According to r²SCAN+rVV10, a gain peak (mostly the symmetric Si-H stretch of SiH2 bonded to two Si) in the infrared difference spectrum (after less before, reacting groups only, field normal to the surface, 20 cm-1 line width) of the step Si2H6(g) → Si2H5* + H* (at an adatom and the nearest rest atom (bare Si and bare Si)) on clean, adatom-reconstructed silicon(111)-2×2 surface (A_cell = 1.5 nm²) (remark: not checked against measurements; the product may have lower forms) has a height-matched single-line IR intensity gained per simulation cell of 3.1 km/mol.